First-principles data

Q: What does r2SCAN give for Zr6BBi2 (No. 189)?
A: The formation energy per atom is -0.5 eV/atom.

Q: What does r2SCAN give for Ru2Zn2Ge (P4/mbm)?
A: The formation energy per atom is -0.1 eV/atom.

Task: estimate the r2SCAN result for Y2Mg2Co (C2/c).
Answer: formation energy per atom 0.0 eV/atom

Q: What does r2SCAN give for Ti3Co4Ga (No. 166)?
A: The formation energy per atom is -0.5 eV/atom.

Task: estimate the r2SCAN result for NaCuTiO3 (No. 62).
Answer: formation energy per atom -2.3 eV/atom

Task: estimate the r2SCAN result for La2Cu2Ga (No. 65).
Answer: formation energy per atom -0.4 eV/atom

Task: estimate the r2SCAN result for Pd8AuZn2 (C2/m).
Answer: formation energy per atom -0.3 eV/atom

Task: estimate the r2SCAN+rVV10 result for AgCrO4 (No. 14).
Answer: formation energy per atom -1.2 eV/atom

Task: estimate the r2SCAN+rVV10 result for Rb4Pd3Br10 (No. 139).
Answer: formation energy per atom -1.2 eV/atom

Q: What does r2SCAN+U give for K2Be3Mn2F12 (P213)?
A: The formation energy per atom is -3.3 eV/atom.

Q: What does r2SCAN+rVV10 give for HgIn4Se3 (Pmn21)?
A: The formation energy per atom is -0.4 eV/atom.

Q: What does r2SCAN give for Ca4MgPd3 (I4/mcm)?
A: The formation energy per atom is -0.6 eV/atom.

Task: estimate the r2SCAN result for Hf5Ti5Ge6 (No. 38).
Answer: formation energy per atom -0.8 eV/atom

Task: estimate the r2SCAN+rVV10 result for MnTi3S8 (No. 166).
Answer: formation energy per atom -1.3 eV/atom

Q: What does r2SCAN give for K2Al(IO3)6 (No. 148)?
A: The formation energy per atom is -0.8 eV/atom.

Task: estimate the r2SCAN result for La2CuZn4Ga3 (No. 115).
Answer: formation energy per atom -0.5 eV/atom

Q: What does r2SCAN give for NbRh2 (No. 65)?
A: The formation energy per atom is -0.6 eV/atom.

Task: estimate the r2SCAN+rVV10 result for LiTlSnS2 (No. 12).
Answer: formation energy per atom -0.7 eV/atom

Task: estimate the r2SCAN+rVV10 result for Sr2PdBi3 (No. 25).
Answer: formation energy per atom -0.7 eV/atom

Q: What does r2SCAN+rVV10 give for Rb3AcPu2Te6 (C2/m)?
A: The formation energy per atom is -1.6 eV/atom.

Q: What does r2SCAN give for Au4In2Si (No. 11)?
A: The formation energy per atom is -0.1 eV/atom.

Q: What does r2SCAN give for TlBa2BiO6 (No. 12)?
A: The formation energy per atom is -1.9 eV/atom.

Q: What does r2SCAN+U+rVV10 give for Fr3Mn2I8 (R-3m)?
A: The formation energy per atom is -1.2 eV/atom.

Task: estimate the r2SCAN result for Ti4FeZn3 (No. 123).
Answer: formation energy per atom -0.2 eV/atom

Q: What does r2SCAN+U+rVV10 give for Fr2VI6 (No. 166)?
A: The formation energy per atom is -1.0 eV/atom.

Task: estimate the r2SCAN+U result for titanium(III) oxide (No. 12).
Answer: formation energy per atom -3.1 eV/atom
As measured, Ti2O3 (β, R-3c) has a formation enthalpy of -1520.9 kJ/mol (298 K).

Q: What does r2SCAN give for FeRh3 (No. 65)?
A: The formation energy per atom is -0.1 eV/atom.

Q: What does r2SCAN give for Gd3In5O12 (No. 230)?
A: The formation energy per atom is -2.5 eV/atom.

Task: estimate the r2SCAN+rVV10 result for LaAuS2 (No. 12).
Answer: formation energy per atom -1.5 eV/atom

Task: estimate the r2SCAN result for TiFeCoNi (No. 47).
Answer: formation energy per atom -0.2 eV/atom

Task: estimate the r2SCAN result for Zr3Cu3C (Fd-3m).
Answer: formation energy per atom -0.4 eV/atom

Q: What does r2SCAN+rVV10 give for PaHICl (R3m)?
A: The formation energy per atom is -1.3 eV/atom.